formula; symmetry; system; theory; remark; isotropic ⁶⁹Ga hyperfine coupling a [MHz]; axial ⁶⁹Ga hyperfine coupling b (A∥ = a + 2b) [MHz]
monoclinic Ga₂O₃; -; lead substituting for gallium (Pb_{Ga}), charge 0, spin 1/2, on the Ga site with 6 O at a mean 2.00 Å, about Cs symmetry, nucleus: Ga with 6 O at 1.92 to 2.08 Å, 6.13 Å from the atom with the most spin, mean of 2 alike; HSE06; "this charge is never the stable one; the isotropic part lacks core polarization"; 11.1; 0.19
wurtzite GaN; P63mc; Mn on Ga's site next to Zn on Ga's site, charge 0, spin 3/2, about Cs symmetry, nucleus: Ga with 4 N at 1.93 to 2.00 Å, 3.18 Å from the atom with the most spin; HSE06; the isotropic part lacks core polarization; 18.6; 0.89